Simulation summary

compound; symmetry; case; theory; electron affinity χ [eV]
SnPb4S4Se; Imm2; (010)-oriented surface, 11.8 Å thick film; hybrid DFT (HSE06); 2.95
MgCaP2Se6; R3; atomically thin sheet, 4 layers thick; r2SCAN+rVV10; 4.05
calcium nitride fluoride; Fd-3m; (001)-oriented surface, 12.3 Å thick film; DFT-LDA; 1.89
SnGe4C; I-4m2; (100)-oriented surface, H-capped slab of thickness 5.7 Å; DFT (r2SCAN); 3.93